Relaxed structures from a DFT study of W on Si's site at the threading edge (a-type) dislocation in SiC (P63mc)

They can include metastable forms and reference structures, such as a clean host or a free molecule. Learned potentials proposed many of the starting structures, and made any amorphous part.

The defect in the dipole's cell (C240Si239W), relaxed in r2SCAN:
480
Lattice="13.9724 -16.1839 0.0157 16.7774 16.1839 -0.0009 0 0 10.0766" pbc="T T T"
Si 3.005 -3.271 0.006
Si 8.901 -3.33 0.009
Si 11.85 -3.198 0.008
Si 24.559 -3.041 0.019
Si 9.947 -0.522 0.007
Si 12.965 -0.446 0.007
Si 16.026 -0.39 0.01
Si 26.49 -0.401 0.029
Si 29.589 -0.439 0.017
Si 4.049 2.11 0.012
Si 7.652 2.1 0.024
Si 10.854 2.243 0.004
Si 28.489 2.258 0.012
Si 9.012 4.916 0.002
Si 16.806 13.046 0.002
Si 13.737 13.081 0.002
Si 4.803 -0.773 0.078
Si 7.11 -0.801 0.112
Si 19.177 -0.262 0.078
Si 23.306 -0.28 0.076
C 5.954 -3.473 1.85
C 22.63 2.538 1.846
C 19.746 2.573 1.829
C 14.846 -13.965 1.902
C 13.497 -11.273 1.899
C 16.629 -11.311 1.909
C 10.433 -11.243 1.89
C 9.001 -8.587 1.883
C 12.039 -8.602 1.893
C 15.116 -8.588 1.901
C 18.232 -8.565 1.907
C 21.331 -8.535 1.91
C 7.482 -6.008 1.876
C 10.502 -5.959 1.887
C 13.528 -5.903 1.895
C 16.613 -5.846 1.899
C 19.747 -5.731 1.91
C 22.879 -5.725 1.91
C 8.904 -3.362 1.885
C 3.018 -3.266 1.888
C 11.849 -3.223 1.896
C 14.88 -3.166 1.897
C 18.001 -3.062 1.9
C 24.586 -3.059 1.915
C 21.291 -2.881 1.904
C 7.292 -0.757 1.938
C 4.673 -0.683 1.927
C 1.832 -0.494 1.877
C 10.034 -0.543 1.887
C 12.976 -0.457 1.892
C 15.994 -0.398 1.898
C 26.516 -0.408 1.915
C 29.584 -0.443 1.903
C 4.109 2.097 1.898
C 7.511 2.061 1.905
C 10.782 2.216 1.895
C 13.89 2.297 1.885
C 25.508 2.326 1.885
C 28.517 2.254 1.896
C 16.873 2.381 1.863
C 5.821 4.818 1.895
C 8.98 4.89 1.902
C 12.105 4.978 1.892
C 15.164 5.033 1.881
C 24.204 5.045 1.876
C 18.16 5.105 1.868
C 21.184 5.138 1.87
C 10.465 7.683 1.894
C 13.561 7.701 1.888
C 16.61 7.717 1.881
C 19.649 7.692 1.875
C 22.723 7.65 1.875
C 21.197 10.215 1.873
C 18.173 10.33 1.882
C 12.046 10.397 1.891
C 15.133 10.379 1.887
C 16.811 13.032 1.889
C 13.752 13.066 1.893
C 23.386 -0.273 1.972
C 19.07 -0.208 1.966
Si 13.21 -14.859 2.53
Si 11.921 -12.159 2.527
Si 15.018 -12.183 2.525
Si 10.5 -9.487 2.525
Si 13.564 -9.493 2.527
Si 16.669 -9.493 2.527
Si 19.789 -9.506 2.527
Si 8.999 -6.856 2.523
Si 5.945 -6.82 2.52
Si 12.028 -6.836 2.525
Si 15.09 -6.786 2.525
Si 18.207 -6.715 2.527
Si 21.32 -6.67 2.53
Si 4.446 -4.251 2.515
Si 7.452 -4.294 2.516
Si 10.418 -4.21 2.522
Si 13.407 -4.118 2.524
Si 16.497 -4.037 2.524
Si 26.118 -3.994 2.537
Si 19.692 -3.856 2.528
Si 22.923 -3.866 2.544
Si 5.974 -1.774 2.511
Si 8.726 -1.617 2.522
Si 3.187 -1.505 2.534
Si 11.572 -1.437 2.521
Si 14.565 -1.377 2.518
Si 17.669 -1.268 2.517
Si 27.988 -1.342 2.537
Si 5.719 0.971 2.471
Si 9.291 1.18 2.506
Si 2.371 1.255 2.507
Si 12.446 1.32 2.514
Si 15.485 1.385 2.511
Si 26.925 1.362 2.531
Si 18.43 1.523 2.49
Si 23.944 1.48 2.518
Si 21.176 1.658 2.498
Si 4.211 3.914 2.502
Si 7.423 3.897 2.502
Si 10.596 4.021 2.511
Si 13.686 4.089 2.514
Si 25.654 4.086 2.522
Si 16.709 4.152 2.507
Si 22.667 4.236 2.516
Si 19.688 4.272 2.506
Si 8.928 6.729 2.516
Si 12.033 6.783 2.517
Si 15.101 6.809 2.516
Si 18.129 6.838 2.514
Si 21.18 6.846 2.517
Si 24.235 6.77 2.519
Si 19.662 9.414 2.519
Si 10.468 9.512 2.518
Si 13.58 9.49 2.518
Si 16.636 9.471 2.519
Si 18.262 12.079 2.521
Si 15.248 12.15 2.521
Si 17.057 14.806 2.519
Si 24.856 -1.279 2.552
W 21.324 -0.864 2.756
C 5.956 -1.863 4.328
C 21.105 1.6 4.33
C 13.26 -14.864 4.43
C 11.942 -12.168 4.423
C 15.036 -12.186 4.426
C 10.506 -9.499 4.416
C 13.572 -9.499 4.422
C 16.676 -9.494 4.429
C 19.791 -9.52 4.436
C 8.999 -6.874 4.406
C 5.942 -6.832 4.4
C 12.026 -6.849 4.416
C 15.089 -6.792 4.426
C 18.212 -6.717 4.434
C 21.323 -6.687 4.438
C 4.44 -4.28 4.387
C 7.453 -4.326 4.392
C 10.415 -4.238 4.406
C 13.388 -4.133 4.419
C 16.49 -4.042 4.429
C 26.155 -4.013 4.439
C 19.728 -3.836 4.441
C 8.752 -1.696 4.402
C 3.232 -1.527 4.409
C 11.529 -1.466 4.416
C 14.51 -1.401 4.415
C 28.058 -1.357 4.431
C 17.599 -1.297 4.406
C 22.016 -1.271 4.432
C 24.979 -1.313 4.437
C 5.66 1.055 4.417
C 9.262 1.178 4.423
C 2.409 1.259 4.418
C 12.387 1.308 4.419
C 15.412 1.373 4.414
C 23.991 1.433 4.412
C 26.976 1.35 4.426
C 18.307 1.576 4.388
C 4.214 3.924 4.412
C 7.412 3.87 4.416
C 10.58 4.008 4.416
C 13.662 4.074 4.414
C 25.666 4.065 4.417
C 16.676 4.153 4.405
C 22.658 4.19 4.395
C 19.667 4.265 4.386
C 8.922 6.711 4.42
C 12.03 6.767 4.417
C 15.094 6.802 4.411
C 18.122 6.831 4.399
C 21.177 6.833 4.395
C 24.231 6.752 4.405
C 19.66 9.401 4.397
C 10.482 9.482 4.422
C 13.591 9.478 4.416
C 16.643 9.464 4.406
C 15.278 12.138 4.413
C 18.282 12.068 4.401
C 17.113 14.789 4.414
C 22.979 -3.956 4.452
Si 14.876 -13.971 5.05
Si 10.441 -11.259 5.046
Si 13.51 -11.282 5.046
Si 16.635 -11.316 5.042
Si 8.995 -8.606 5.043
Si 12.039 -8.614 5.045
Si 15.116 -8.595 5.045
Si 18.233 -8.575 5.047
Si 21.33 -8.552 5.049
Si 7.477 -6.03 5.042
Si 10.494 -5.981 5.044
Si 13.517 -5.915 5.044
Si 16.607 -5.852 5.046
Si 19.757 -5.743 5.048
Si 5.951 -3.521 5.046
Si 8.893 -3.42 5.049
Si 3.044 -3.282 5.035
Si 11.82 -3.242 5.043
Si 14.851 -3.178 5.043
Si 4.788 -0.701 5.003
Si 12.901 -0.469 5.048
Si 15.889 -0.386 5.049
Si 7.498 2.017 5.039
Si 4.107 2.111 5.024
Si 10.751 2.209 5.039
Si 13.84 2.284 5.042
Si 16.799 2.403 5.048
Si 22.578 2.424 5.018
Si 19.735 2.53 5.012
Si 5.819 4.804 5.032
Si 8.969 4.866 5.029
Si 12.092 4.963 5.035
Si 15.145 5.029 5.036
Si 24.192 5.011 5.04
Si 18.152 5.095 5.032
Si 21.177 5.107 5.024
Si 22.717 7.634 5.037
Si 10.469 7.66 5.035
Si 13.563 7.692 5.037
Si 16.612 7.709 5.035
Si 19.649 7.679 5.034
Si 21.195 10.199 5.039
Si 18.185 10.321 5.035
Si 12.065 10.382 5.039
Si 15.149 10.371 5.038
Si 16.847 13.022 5.038
Si 13.796 13.058 5.039
Si 22.907 -5.775 5.052
Si 17.994 -3.064 5.051
Si 24.646 -3.079 5.061
Si 21.436 -2.987 5.066
Si 7.265 -1.018 5.098
Si 9.961 -0.561 5.064
Si 1.912 -0.503 5.059
Si 29.655 -0.452 5.058
Si 26.604 -0.417 5.055
Si 23.559 -0.305 5.059
Si 18.766 -0.062 5.055
Si 28.551 2.242 5.052
Si 25.526 2.298 5.054
C 14.865 -13.966 6.944
C 13.503 -11.269 6.936
C 16.627 -11.307 6.937
C 10.439 -11.245 6.931
C 9.004 -8.578 6.922
C 12.039 -8.595 6.931
C 15.115 -8.586 6.938
C 18.233 -8.576 6.945
C 21.333 -8.548 6.948
C 7.483 -5.997 6.916
C 10.493 -5.945 6.925
C 13.52 -5.897 6.934
C 16.612 -5.848 6.942
C 19.75 -5.743 6.947
C 5.951 -3.498 6.907
C 3.037 -3.279 6.905
C 8.869 -3.348 6.915
C 11.814 -3.218 6.927
C 14.86 -3.165 6.933
C 18.002 -3.071 6.943
C 5.13 -0.783 6.876
C 6.77 -0.807 6.89
C 2.034 -0.508 6.941
C 9.807 -0.547 6.941
C 12.873 -0.465 6.933
C 15.915 -0.41 6.931
C 26.599 -0.415 6.948
C 29.677 -0.449 6.946
C 18.95 -0.308 6.875
C 23.564 -0.328 6.932
C 4.107 2.115 6.928
C 7.586 2.091 6.937
C 10.797 2.23 6.935
C 28.542 2.249 6.941
C 13.878 2.294 6.933
C 25.522 2.303 6.94
C 16.867 2.362 6.931
C 22.628 2.541 6.885
C 19.746 2.574 6.882
C 5.83 4.798 6.933
C 8.995 4.902 6.925
C 12.11 4.986 6.927
C 15.165 5.033 6.924
C 18.16 5.117 6.909
C 24.205 5.056 6.916
C 21.181 5.172 6.892
C 10.469 7.684 6.931
C 13.566 7.706 6.927
C 16.613 7.726 6.918
C 19.646 7.71 6.909
C 22.722 7.671 6.913
C 21.194 10.224 6.912
C 18.179 10.338 6.915
C 12.051 10.399 6.933
C 15.143 10.386 6.925
C 16.843 13.034 6.921
C 13.775 13.068 6.929
C 22.879 -5.737 6.953
C 24.594 -3.061 6.958
C 21.311 -2.87 6.958
Si 4.576 -2.492 7.546
Si 19.509 -2.066 7.549
Si 20.121 0.896 7.542
Si 18.259 3.387 7.549
Si 21.196 3.478 7.539
Si 16.521 -13.11 7.571
Si 13.356 -13.047 7.571
Si 11.989 -10.367 7.566
Si 15.081 -10.389 7.566
Si 18.228 -10.431 7.568
Si 8.962 -10.313 7.563
Si 7.487 -7.712 7.562
Si 10.52 -7.702 7.564
Si 13.565 -7.689 7.565
Si 16.66 -7.67 7.566
Si 19.775 -7.613 7.568
Si 22.876 -7.587 7.574
Si 5.954 -5.182 7.563
Si 8.96 -5.095 7.567
Si 11.965 -5.003 7.563
Si 15.021 -4.965 7.563
Si 18.132 -4.888 7.564
Si 24.485 -4.862 7.574
Si 21.31 -4.779 7.574
Si 7.339 -2.545 7.57
Si 10.244 -2.329 7.564
Si 13.255 -2.256 7.562
Si 16.328 -2.199 7.562
Si 26.253 -2.188 7.577
Si 23.076 -2.071 7.584
Si 3.754 0.341 7.568
Si 8.088 0.338 7.587
Si 0.558 0.447 7.563
Si 11.234 0.454 7.57
Si 14.295 0.515 7.569
Si 25.162 0.543 7.591
Si 28.208 0.482 7.578
Si 17.302 0.599 7.573
Si 22.337 0.851 7.554
Si 5.839 2.928 7.57
Si 9.127 3.094 7.559
Si 12.28 3.194 7.561
Si 27.074 3.176 7.572
Si 15.322 3.259 7.566
Si 24.127 3.325 7.553
Si 7.389 5.775 7.555
Si 10.521 5.863 7.556
Si 13.616 5.92 7.557
Si 16.644 5.974 7.555
Si 19.66 5.994 7.553
Si 22.714 5.957 7.556
Si 21.187 8.511 7.557
Si 12.02 8.6 7.557
Si 15.097 8.615 7.557
Si 18.142 8.594 7.555
Si 19.725 11.16 7.556
Si 13.631 11.289 7.558
Si 16.701 11.265 7.556
Si 18.42 13.903 7.557
Si 15.377 13.962 7.558
C 8.955 -10.304 9.444
C 7.491 -7.694 9.441
C 5.959 -5.15 9.434
C 8.978 -5.075 9.449
C 4.519 -2.477 9.429
C 7.397 -2.502 9.436
C 3.564 0.37 9.436
C 8.286 0.377 9.443
C 20.407 0.891 9.429
C 22.032 0.866 9.44
C 15.368 3.273 9.446
C 24.102 3.334 9.423
C 18.296 3.392 9.414
C 21.202 3.53 9.404
C 16.656 5.981 9.44
C 19.663 6.013 9.431
C 22.72 5.978 9.433
C 21.193 8.525 9.438
C 15.094 8.623 9.449
C 18.137 8.603 9.442
C 19.711 11.167 9.445
C 16.683 11.275 9.45
C 18.369 13.915 9.448
C 14.431 -15.724 9.463
C 16.492 -13.1 9.474
C 13.319 -13.036 9.465
C 11.978 -10.357 9.458
C 15.072 -10.381 9.468
C 18.228 -10.431 9.474
C 10.523 -7.691 9.451
C 13.568 -7.677 9.461
C 16.664 -7.663 9.468
C 19.773 -7.601 9.474
C 22.874 -7.577 9.478
C 11.983 -4.985 9.458
C 15.039 -4.95 9.462
C 18.144 -4.874 9.466
C 24.468 -4.85 9.475
C 21.304 -4.77 9.477
C 10.296 -2.303 9.454
C 13.307 -2.238 9.458
C 16.38 -2.184 9.462
C 26.198 -2.181 9.476
C 19.562 -2.055 9.471
C 23.006 -2.073 9.491
C 11.347 0.476 9.451
C 14.395 0.53 9.457
C 28.12 0.492 9.47
C 17.459 0.6 9.46
C 25.02 0.554 9.488
C 5.845 2.887 9.468
C 9.161 3.111 9.466
C 12.323 3.211 9.458
C 27.038 3.19 9.456
C 7.39 5.778 9.462
C 10.533 5.876 9.46
C 13.629 5.931 9.452
C 12.017 8.61 9.456
C 13.611 11.298 9.454
C 15.326 13.97 9.453
Si 14.814 -13.961 10.089
Si 13.483 -11.263 10.086
Si 16.611 -11.302 10.088
Si 10.419 -11.234 10.083
Si 8.997 -8.569 10.081
Si 12.034 -8.587 10.083
Si 15.111 -8.579 10.084
Si 18.232 -8.572 10.085
Si 21.332 -8.538 10.089
Si 7.483 -5.975 10.081
Si 10.502 -5.937 10.082
Si 13.53 -5.885 10.082
Si 16.62 -5.837 10.081
Si 19.748 -5.741 10.085
Si 22.876 -5.726 10.09
Si 5.951 -3.434 10.065
Si 14.894 -3.147 10.081
Si 18.029 -3.051 10.077
Si 21.291 -2.897 10.084
Si 1.901 -0.496 10.071
Si 13.939 2.309 10.077
Si 25.464 2.324 10.085
Si 16.94 2.379 10.066
Si 22.576 2.548 10.066
Si 19.817 2.572 10.053
Si 5.831 4.797 10.072
Si 12.132 4.999 10.076
Si 15.189 5.046 10.073
Si 18.185 5.119 10.069
Si 24.19 5.059 10.076
Si 21.187 5.192 10.077
Si 10.474 7.695 10.075
Si 13.57 7.717 10.074
Si 16.618 7.73 10.074
Si 19.651 7.723 10.076
Si 22.727 7.683 10.077
Si 21.199 10.244 10.077
Si 18.169 10.343 10.077
Si 12.04 10.412 10.075
Si 15.131 10.395 10.076

The defect in the dipole's cell (C240Si239W), relaxed in r2SCAN:
480
Lattice="13.9724 -16.1839 0.0157 16.7774 16.1839 -0.0009 0 0 10.0766" pbc="T T T"
Si 21.334 -8.544 0.015
Si 19.755 -5.745 0.019
Si 22.883 -5.741 0.016
Si 3.008 -3.27 0.004
Si 8.905 -3.332 0.007
Si 11.855 -3.2 0.008
Si 18.044 -3.045 0.011
Si 24.567 -3.046 0.02
Si 21.316 -2.913 0.017
Si 9.949 -0.525 0.007
Si 12.965 -0.447 0.007
Si 16.023 -0.385 0.011
Si 26.492 -0.403 0.018
Si 23.329 -0.282 0.032
Si 4.047 2.11 0.011
Si 7.648 2.097 0.024
Si 10.85 2.241 0.004
Si 9.01 4.911 0.003
Si 10.476 7.688 0
Si 12.043 10.409 0
Si 16.808 13.046 0
Si 13.741 13.08 0
Si 4.808 -0.772 0.075
Si 7.114 -0.804 0.111
Si 19.157 -0.237 0.067
C 5.959 -3.472 1.848
C 22.571 2.5 1.829
C 19.759 2.56 1.833
C 14.842 -13.965 1.9
C 13.496 -11.273 1.898
C 16.627 -11.311 1.909
C 10.429 -11.246 1.887
C 8.998 -8.595 1.879
C 12.04 -8.603 1.891
C 15.119 -8.585 1.902
C 18.234 -8.567 1.91
C 21.333 -8.544 1.913
C 7.485 -6.01 1.873
C 10.506 -5.964 1.885
C 13.534 -5.903 1.896
C 16.624 -5.837 1.903
C 22.9 -5.763 1.912
C 19.758 -5.735 1.919
C 8.911 -3.368 1.883
C 3.022 -3.264 1.886
C 11.857 -3.225 1.896
C 14.893 -3.163 1.899
C 24.595 -3.06 1.917
C 18.034 -3.037 1.91
C 21.366 -2.973 1.918
C 7.303 -0.764 1.935
C 4.678 -0.68 1.926
C 1.834 -0.493 1.876
C 10.039 -0.547 1.887
C 12.98 -0.457 1.892
C 16.002 -0.388 1.898
C 26.515 -0.408 1.906
C 29.583 -0.443 1.9
C 23.394 -0.25 1.924
C 19.012 -0.063 1.915
C 4.103 2.099 1.897
C 7.503 2.056 1.905
C 10.776 2.212 1.895
C 13.879 2.299 1.884
C 25.498 2.324 1.882
C 28.513 2.253 1.893
C 16.834 2.423 1.865
C 5.819 4.814 1.896
C 8.978 4.884 1.903
C 12.104 4.973 1.893
C 15.156 5.045 1.881
C 24.187 5.026 1.871
C 18.167 5.1 1.869
C 21.181 5.147 1.862
C 10.471 7.669 1.896
C 13.561 7.703 1.888
C 16.613 7.717 1.88
C 19.65 7.695 1.872
C 22.724 7.65 1.871
C 21.2 10.217 1.871
C 18.176 10.332 1.88
C 12.05 10.394 1.893
C 15.137 10.379 1.886
C 16.815 13.033 1.887
C 13.758 13.065 1.891
Si 13.206 -14.859 2.528
Si 11.918 -12.159 2.524
Si 15.016 -12.183 2.524
Si 10.5 -9.489 2.522
Si 13.566 -9.492 2.526
Si 16.671 -9.493 2.528
Si 19.789 -9.511 2.529
Si 9.001 -6.861 2.52
Si 5.948 -6.819 2.517
Si 12.032 -6.837 2.524
Si 15.099 -6.782 2.527
Si 18.215 -6.715 2.532
Si 21.327 -6.684 2.537
Si 7.456 -4.295 2.513
Si 4.449 -4.249 2.513
Si 10.425 -4.214 2.521
Si 13.417 -4.117 2.524
Si 16.519 -4.023 2.528
Si 26.127 -3.995 2.54
Si 5.98 -1.772 2.51
Si 8.733 -1.624 2.52
Si 3.19 -1.503 2.533
Si 11.577 -1.44 2.52
Si 14.575 -1.374 2.515
Si 27.99 -1.343 2.534
Si 17.712 -1.226 2.509
Si 5.706 0.98 2.472
W 21.134 1.138 2.531
Si 9.284 1.173 2.506
Si 2.367 1.256 2.506
Si 12.44 1.318 2.513
Si 15.473 1.394 2.509
Si 26.919 1.363 2.528
Si 23.923 1.489 2.518
Si 18.383 1.576 2.468
Si 4.208 3.915 2.503
Si 7.42 3.894 2.502
Si 10.594 4.017 2.512
Si 13.683 4.091 2.513
Si 25.648 4.082 2.517
Si 16.697 4.173 2.506
Si 22.636 4.208 2.497
Si 19.707 4.26 2.498
Si 8.93 6.721 2.519
Si 12.036 6.777 2.519
Si 15.099 6.816 2.516
Si 18.134 6.837 2.511
Si 24.23 6.76 2.513
Si 21.181 6.851 2.513
Si 19.664 9.417 2.516
Si 10.48 9.491 2.522
Si 13.583 9.49 2.519
Si 16.64 9.472 2.517
Si 18.266 12.081 2.52
Si 15.253 12.15 2.52
Si 17.058 14.807 2.517
Si 19.724 -3.862 2.552
Si 22.957 -3.941 2.557
Si 24.873 -1.274 2.555
Si 21.742 -1.256 2.686
C 5.958 -1.861 4.326
C 21.122 1.66 4.309
C 13.256 -14.865 4.427
C 11.94 -12.169 4.42
C 15.035 -12.187 4.425
C 10.507 -9.501 4.413
C 13.574 -9.5 4.422
C 16.676 -9.496 4.43
C 19.791 -9.525 4.438
C 9.002 -6.873 4.403
C 12.03 -6.85 4.415
C 5.944 -6.83 4.397
C 15.093 -6.792 4.427
C 18.216 -6.721 4.439
C 21.327 -6.698 4.444
C 4.443 -4.278 4.385
C 7.456 -4.326 4.389
C 10.42 -4.241 4.404
C 13.394 -4.134 4.42
C 16.496 -4.043 4.433
C 26.158 -4.015 4.44
C 8.756 -1.701 4.401
C 3.234 -1.525 4.407
C 11.53 -1.468 4.415
C 14.505 -1.404 4.412
C 28.058 -1.358 4.428
C 17.591 -1.308 4.397
C 24.978 -1.306 4.433
C 5.653 1.057 4.416
C 9.259 1.174 4.423
C 2.406 1.26 4.417
C 12.385 1.306 4.419
C 26.971 1.347 4.421
C 15.411 1.377 4.413
C 23.972 1.42 4.411
C 18.313 1.566 4.398
C 4.212 3.923 4.413
C 7.411 3.866 4.417
C 10.58 4.004 4.417
C 13.664 4.073 4.414
C 25.663 4.061 4.412
C 16.678 4.156 4.405
C 22.661 4.209 4.381
C 19.671 4.268 4.379
C 8.924 6.704 4.422
C 12.034 6.761 4.418
C 15.096 6.802 4.41
C 18.125 6.833 4.396
C 21.177 6.838 4.391
C 24.234 6.756 4.399
C 19.663 9.405 4.394
C 10.491 9.467 4.427
C 13.595 9.476 4.416
C 16.647 9.464 4.405
C 15.281 12.138 4.412
C 18.285 12.07 4.399
C 17.115 14.79 4.412
C 22.98 -3.99 4.464
C 19.733 -3.844 4.456
C 21.966 -1.3 4.472
Si 14.873 -13.971 5.048
Si 10.439 -11.262 5.043
Si 13.509 -11.283 5.044
Si 16.633 -11.316 5.042
Si 8.998 -8.605 5.039
Si 12.041 -8.615 5.043
Si 15.118 -8.595 5.045
Si 18.235 -8.577 5.049
Si 7.48 -6.03 5.039
Si 10.498 -5.982 5.042
Si 13.521 -5.917 5.044
Si 16.613 -5.854 5.048
Si 5.954 -3.52 5.044
Si 8.898 -3.423 5.047
Si 3.047 -3.28 5.033
Si 11.825 -3.244 5.042
Si 14.857 -3.181 5.044
Si 4.792 -0.699 5.001
Si 12.898 -0.471 5.047
Si 15.87 -0.383 5.047
Si 23.488 -0.364 5.039
Si 26.597 -0.423 5.049
Si 7.494 2.014 5.04
Si 4.104 2.112 5.024
Si 10.748 2.206 5.039
Si 28.547 2.241 5.048
Si 13.836 2.286 5.042
Si 25.519 2.288 5.049
Si 22.613 2.473 5.012
Si 19.718 2.555 5.021
Si 5.818 4.802 5.033
Si 8.968 4.862 5.03
Si 12.092 4.96 5.035
Si 15.144 5.031 5.037
Si 24.198 5.019 5.03
Si 18.152 5.1 5.029
Si 21.18 5.117 5.02
Si 22.719 7.637 5.033
Si 10.474 7.652 5.038
Si 13.564 7.691 5.037
Si 16.614 7.711 5.034
Si 19.651 7.684 5.032
Si 21.198 10.202 5.036
Si 18.187 10.324 5.034
Si 12.067 10.378 5.04
Si 15.151 10.371 5.037
Si 16.849 13.023 5.036
Si 13.796 13.056 5.037
Si 21.332 -8.557 5.052
Si 22.913 -5.79 5.06
Si 19.763 -5.741 5.052
Si 18.009 -3.077 5.053
Si 24.634 -3.084 5.054
Si 21.452 -2.947 5.091
Si 7.271 -1.023 5.097
Si 9.962 -0.564 5.063
Si 1.913 -0.503 5.057
Si 29.653 -0.453 5.055
Si 18.676 -0.084 5.106
Si 16.794 2.407 5.054
C 14.863 -13.967 6.942
C 13.503 -11.271 6.934
C 16.626 -11.308 6.938
C 10.438 -11.247 6.928
C 9.005 -8.579 6.919
C 12.04 -8.597 6.93
C 15.117 -8.586 6.938
C 18.235 -8.579 6.948
C 7.485 -5.997 6.913
C 10.496 -5.947 6.923
C 13.524 -5.897 6.934
C 16.617 -5.848 6.946
C 5.954 -3.497 6.905
C 8.872 -3.351 6.913
C 3.04 -3.278 6.903
C 11.818 -3.22 6.926
C 14.865 -3.164 6.935
C 18.009 -3.069 6.949
C 5.133 -0.783 6.875
C 6.773 -0.808 6.888
C 2.034 -0.508 6.939
C 9.807 -0.55 6.94
C 12.871 -0.466 6.933
C 29.677 -0.45 6.943
C 15.91 -0.408 6.928
C 26.6 -0.419 6.941
C 18.941 -0.306 6.895
C 23.56 -0.339 6.925
C 4.105 2.114 6.927
C 7.584 2.088 6.937
C 10.795 2.227 6.935
C 28.539 2.247 6.937
C 13.875 2.294 6.933
C 25.518 2.3 6.932
C 16.861 2.371 6.933
C 22.622 2.544 6.874
C 19.745 2.579 6.88
C 5.829 4.794 6.934
C 8.994 4.897 6.926
C 12.11 4.983 6.928
C 15.164 5.036 6.924
C 18.161 5.119 6.906
C 24.204 5.055 6.908
C 21.181 5.178 6.887
C 10.471 7.677 6.934
C 13.567 7.705 6.927
C 16.614 7.727 6.917
C 19.647 7.713 6.906
C 22.724 7.673 6.908
C 21.197 10.225 6.909
C 18.182 10.34 6.913
C 12.053 10.396 6.934
C 15.145 10.386 6.924
C 16.845 13.034 6.92
C 13.777 13.066 6.927
C 21.334 -8.554 6.952
C 19.754 -5.747 6.954
C 22.883 -5.749 6.962
C 24.595 -3.066 6.955
C 21.315 -2.892 6.989
Si 4.579 -2.491 7.545
Si 22.335 0.844 7.531
Si 20.119 0.9 7.538
Si 24.127 3.325 7.546
Si 21.195 3.486 7.535
Si 16.519 -13.111 7.571
Si 13.353 -13.049 7.568
Si 11.988 -10.369 7.564
Si 15.081 -10.39 7.566
Si 18.227 -10.433 7.569
Si 8.962 -10.314 7.559
Si 7.489 -7.712 7.558
Si 10.521 -7.703 7.562
Si 13.568 -7.69 7.564
Si 16.663 -7.671 7.568
Si 19.777 -7.615 7.572
Si 5.957 -5.181 7.56
Si 8.964 -5.096 7.565
Si 11.969 -5.005 7.562
Si 15.026 -4.965 7.565
Si 18.139 -4.889 7.57
Si 24.486 -4.866 7.574
Si 21.315 -4.784 7.584
Si 7.343 -2.546 7.568
Si 10.248 -2.331 7.564
Si 13.259 -2.257 7.562
Si 16.335 -2.201 7.565
Si 26.251 -2.192 7.571
Si 19.527 -2.079 7.564
Si 23.073 -2.081 7.581
Si 3.755 0.341 7.567
Si 8.089 0.336 7.586
Si 0.558 0.446 7.561
Si 11.233 0.452 7.57
Si 14.289 0.516 7.569
Si 25.156 0.534 7.573
Si 28.206 0.479 7.572
Si 17.281 0.612 7.58
Si 5.837 2.926 7.571
Si 9.124 3.091 7.559
Si 12.276 3.193 7.561
Si 27.07 3.173 7.567
Si 15.314 3.265 7.567
Si 18.254 3.393 7.552
Si 7.388 5.771 7.556
Si 10.521 5.859 7.557
Si 13.613 5.921 7.557
Si 16.643 5.977 7.555
Si 19.66 5.999 7.55
Si 22.715 5.96 7.552
Si 21.189 8.514 7.554
Si 8.905 8.59 7.562
Si 12.02 8.598 7.558
Si 15.098 8.615 7.556
Si 18.142 8.597 7.553
Si 19.728 11.162 7.554
Si 13.632 11.287 7.557
Si 16.702 11.266 7.555
Si 18.422 13.903 7.555
Si 15.378 13.961 7.555
C 8.952 -10.306 9.441
C 7.493 -7.695 9.438
C 10.524 -7.694 9.45
C 5.962 -5.15 9.432
C 8.982 -5.078 9.447
C 4.523 -2.477 9.428
C 7.402 -2.504 9.433
C 3.566 0.369 9.435
C 8.288 0.375 9.442
C 17.445 0.613 9.45
C 20.407 0.898 9.421
C 22.036 0.866 9.422
C 15.36 3.279 9.445
C 24.097 3.332 9.416
C 18.294 3.395 9.416
C 21.197 3.535 9.395
C 16.656 5.982 9.439
C 19.662 6.017 9.427
C 22.72 5.979 9.427
C 21.194 8.527 9.435
C 15.095 8.623 9.449
C 18.138 8.605 9.44
C 19.714 11.168 9.443
C 16.685 11.276 9.448
C 18.372 13.915 9.446
C 14.432 -15.725 9.461
C 16.49 -13.101 9.473
C 13.317 -13.037 9.463
C 11.976 -10.358 9.456
C 15.071 -10.38 9.467
C 18.228 -10.433 9.476
C 13.57 -7.678 9.461
C 16.667 -7.662 9.47
C 19.776 -7.604 9.479
C 22.877 -7.588 9.48
C 11.986 -4.987 9.457
C 15.044 -4.949 9.463
C 18.152 -4.871 9.474
C 24.472 -4.855 9.477
C 21.313 -4.78 9.488
C 10.3 -2.306 9.453
C 13.312 -2.238 9.459
C 16.387 -2.18 9.466
C 26.202 -2.184 9.473
C 23.017 -2.078 9.492
C 19.575 -2.046 9.492
C 11.347 0.474 9.451
C 14.392 0.533 9.457
C 28.121 0.49 9.465
C 25.024 0.553 9.47
C 5.842 2.885 9.468
C 9.158 3.107 9.467
C 12.319 3.209 9.457
C 27.034 3.187 9.452
C 7.389 5.773 9.464
C 10.532 5.871 9.461
C 13.627 5.932 9.451
C 12.017 8.607 9.457
C 13.614 11.296 9.453
C 15.329 13.97 9.45
Si 14.812 -13.961 10.087
Si 13.482 -11.263 10.084
Si 16.61 -11.303 10.088
Si 10.417 -11.236 10.08
Si 8.997 -8.571 10.078
Si 12.035 -8.588 10.081
Si 15.113 -8.578 10.085
Si 18.234 -8.573 10.088
Si 7.485 -5.976 10.078
Si 10.505 -5.939 10.08
Si 13.535 -5.885 10.082
Si 16.627 -5.834 10.085
Si 5.954 -3.434 10.063
Si 14.902 -3.146 10.083
Si 1.902 -0.496 10.069
Si 29.59 -0.44 10.09
Si 13.933 2.311 10.077
Si 25.459 2.32 10.078
Si 28.487 2.257 10.085
Si 16.929 2.39 10.066
Si 22.568 2.55 10.056
Si 19.818 2.577 10.058
Si 5.829 4.794 10.073
Si 12.13 4.997 10.077
Si 15.184 5.051 10.073
Si 18.186 5.123 10.07
Si 24.187 5.055 10.071
Si 21.186 5.196 10.071
Si 13.57 7.717 10.075
Si 16.619 7.732 10.073
Si 19.651 7.727 10.073
Si 22.728 7.684 10.073
Si 21.201 10.246 10.075
Si 18.171 10.345 10.075
Si 15.133 10.395 10.075
